Calculated properties

MnIr2In4 (R-3m, no. 166) by BEEF-vdW (remark: not the ground state) => net moment 0.50 μB/atom
EuCu2Si2 (I4/mmm, no. 139), P = 16 GPa by PBEsol+U => net moment 1.27 μB/atom